Computed values

r2SCAN+rVV10 gives C7H4AgBrO3 [P21/c] an EFG Vzz (Ag) of -13.2 ×10²¹ V/m², an asymmetry parameter η of the Ag EFG tensor of 0.34, an EFG Vzz (Br) of 72.1 ×10²¹ V/m², an asymmetry parameter η of the Br EFG tensor of 0.14, a magnitude of the Br quadrupole coupling constant of 538 MHz and a position of the highest-frequency peak in the bromine NQR spectrum of 270 MHz.
r2SCAN predicts that RuRhPd2 [R3m, No. 160] has an ε2^inter(3 eV) of 19 and an ε2^inter(5 eV) of 4.8.
r2SCAN gives Ba4IrAu [I4/mcm, No. 140] an absorption cross section per unit volume of a small sphere in water from 400 to 700 nm of 28 μm²/μm³ and an absorption cross section per unit volume of a small sphere in water from 700 to 1350 nm of 12 μm²/μm³.
r2SCAN+U+rVV10 shifted to the HSE06 gap predicts that CoAsO4 [C2/m] has a n∞ of 2.11, a high-frequency dielectric constant of 4.44, a real refractive index (589 nm) of 2.16, a birefringence in the long-wavelength limit of 0.357, a Δn at 589 nm of 0.394 and an Abbe value of 26.
r2SCAN gives HfNiAl2 [Cmcm] a worst-axis ρ0λ of 21.6 ×10⁻¹⁶ Ω m².
HSE06 predicts that EuBe2(BO3)2 [Fddd, No. 70] has a computed Eg^dir of 3.81 eV.
r2SCAN+U predicts that PbFe(BO3)2 [R-3, No. 148] has a reflectivity for light of wavelength 450 nm of 14 %, a reflectivity for light of wavelength 550 nm of 25 %, a reflectivity for light of wavelength 633 nm of 28 % and a reflectivity for light of wavelength 650 nm of 27 %.
HSE06 gives K2Zn2AsP [P-6m2, No. 187] a computed band gap of 1.4 eV.
r2SCAN gives Ba2ZrVS6 [Fm-3m, No. 225] an optical dielectric constant (real part, 633 nm) of 7.9 and an imaginary part of the dielectric function at 633 nm of 6.0.
r2SCAN predicts that CoIrSb2 [P-3m1, No. 164] has a shear modulus G of 69.7 GPa, a Young modulus of 175 GPa, a transverse contraction ratio of 0.26, a crystal density of 11.3 g/cm³, a bulk modulus B of 118 GPa and an elastic anisotropy (universal index) of 0.44.
r2SCAN gives Hf3Fe5P4 [Pm, No. 6] a mean atomic volume of 13 Å^3/atom.
r2SCAN predicts that La2Au4Ga3Sb [P-4m2, No. 115] has an unscreened Drude plasma energy of 4.34 eV, a minimum unscreened ħω_p over polarizations of 3.24 eV, a lowest-energy plasmon of 12.56 eV, a −ε′/ε″ (633 nm) of 0.15, a solar absorptance αs (opaque) of 40 % and a T_lum (film thickness 10 nm) of 25 %.
r2SCAN gives TiFeRhSn [F-43m, No. 216] an incompressibility of 169 GPa.
r2SCAN predicts that CaTa2Rh3 [P4/mmm, No. 123] has a reflectivity for light of wavelength 450 nm of 44 %, a reflectivity for light of wavelength 550 nm of 46 %, a reflectivity for light of wavelength 633 nm of 49 % and a reflectivity for light of wavelength 650 nm of 50 %.
r2SCAN+U shifted to the HSE06 gap predicts that Cr2RhWO8 [Cmmm, No. 65] has a refractive index along the a axis at 589 nm of 0.31, a nb(589 nm) of 2.62 and a RI at 589 nm (along c) of 4.07.
r2SCAN gives VCo5 [Cmmm, No. 65] an unscreened Drude plasma energy of 4.63 eV, a minimum unscreened ħω_p over polarizations of 4.22 eV, a lowest-energy plasmon of 12.60 eV, a −ε′/ε″ (633 nm) of 0.01, a solar absorptance αs (opaque) of 35 % and a T_lum (film thickness 10 nm) of 14 %.
r2SCAN gives Nb4AlC3 MAX phase an unscreened Drude plasma energy of 3.06 eV, a minimum unscreened ħω_p over polarizations of 2.14 eV, a lowest-energy plasmon of 22.31 eV, a solar absorptance αs (opaque) of 45 %, a T_lum (film thickness 10 nm) of 15 % and a hyperbolic bandwidth of 0.00 eV.
HSE06 predicts that C14H17BF2N4 [P-1, No. 2] has a computed band gap of 1.4 eV.
r2SCAN predicts that TiVPd [P4/nmm] has a DOS at EF of 0.84 per eV per atom.
r2SCAN+rVV10 predicts that Tl5LaCl8 [I-4] has a 3p-projected electron count per Cl site in the occupied bands of 5.4 and an occupied Cl 3p band centre relative to the VBM of -1.85 eV.
r2SCAN+rVV10 shifted to the HSE06 gap gives K3P11 [Pbcn, No. 60] a computed absorption onset relative to the band gap of 0.21 eV, a direct absorption edge (α = 10 μm⁻¹) of 3.36 eV, a direct absorption coefficient at 589 nm of 0.00 per μm and an ideal PCE at 0.5 μm absorber thickness (direct transitions only) of 7.3 %.
r2SCAN+U gives NaTl2NpCl6 [C2/m, No. 12] a 6s-projected electron count per Tl site in the occupied bands of 2.0, an occupied Tl 6s band centre relative to the VBM of -4.55 eV, a 6p-projected electron count per Tl site in the occupied bands of 0.6, a 6d-projected electron count per Np site in the occupied bands of 1.7, a 5f-projected electron count per Np site in the occupied bands of 4.2 and an occupied Np 5f band centre relative to the VBM of -0.30 eV.
r2SCAN predicts that Dy3Rh3Ga8 [Immm] has an average partial charge on dysprosium by Bader partitioning of 1.58 e, an average partial charge on rhodium by Bader partitioning of -0.96 e and an average partial charge on gallium by Bader partitioning of -0.23 e.
r2SCAN gives Ti2NiPtSn2 [Pm, No. 6] a 3d-projected electron count per Ti site in the occupied bands of 2.8, an occupied Ti 3d band centre relative to the VBM of -1.71 eV, a 3d-projected electron count per Ni site in the occupied bands of 8.8, an occupied Ni 3d band centre relative to the VBM of -2.29 eV, a 5d-projected electron count per Pt site in the occupied bands of 8.9 and an occupied Pt 5d band centre relative to the VBM of -4.10 eV.
r2SCAN+rVV10 predicts that Ag3(AsF6)F2 [C222, No. 21] has a crystal density of 4.86 g/cm³.
r2SCAN gives Ga2GeSe4 [Cccm, No. 66] a mean atomic volume of 24 Å^3/atom.
r2SCAN gives Ni3Rh3Ga [R-3, No. 148] a 3d-projected electron count per Ni site in the occupied bands of 8.7, a mean energy of the filled nickel 3d states measured from the Fermi level of -2.19 eV, a 4d-projected electron count per Rh site in the occupied bands of 8.3, a mean energy of the filled rhodium 4d states measured from the Fermi level of -2.89 eV, a 4s-projected electron count per Ga site in the occupied bands of 1.2 and a mean energy of the filled gallium 4s states measured from the Fermi level of -7.61 eV.
HSE06 predicts that Na2Mn2PdO6 [C2/m, No. 12] has a computed band gap of 2.6 eV.
r2SCAN+rVV10 predicts that Ba2La4Sb3N2 [I4/mmm, No. 139] has a mean imaginary part of the interband dielectric function from 800 to 2500 nm of 3.3.
r2SCAN predicts that LiSrPdF6 [C2, No. 5] has a mean atomic volume of 14 Å^3/atom.
r2SCAN gives TiV2Al [F-43m, No. 216] a titanium site moment of -0.52 μ_B.
r2SCAN predicts that Na4ZnP6O18·6H2O [P-1, No. 2] has a single-crystal elastic constant C45 of 1.0 GPa, a single-crystal elastic constant C46 of -0.3 GPa and a single-crystal elastic constant C56 of -1.0 GPa.